First-principles data

CsKRuI₆ [F4̄3m, No. 216], superlattice, 1/1 stacking / HSE12s (remark: doubtful: the run may have ended in a false, metastable or unconverged electronic or spin state) / calculated VBM–CBM gap 0.00 eV
Mn2FePb3 [Cmmm] / HSE06 / calculated VBM–CBM gap 0.00 eV